SCAN predicts that BeMgCd2Te4 (space group P-42m) (remark: doubtful: it includes the strain energy of another functional's geometry) has a mixing enthalpy with respect to P-43m BeCd₃Te₄ and P-43m BeMg₃Te₄ of -0.540 meV per atom.